Computed values

r²SCAN+rVV10//rev-vdW-DF2 predicts that the reaction CH3CH2OH* → CH2CH2OH* + H* on Mo(110) precovered with 10.7 F per nm² (1.12 nm² cell) (remark: the same calculation in rev-vdW-DF2 missed its lab check on clean surfaces' barriers; the layer has a lower arrangement that the search missed; the layer rearranges into a higher form than its reference, and a lower one may exist; any barrier to entering the layer is left out) has an E_TS relative to the gas-phase reactant of -0.43 eV.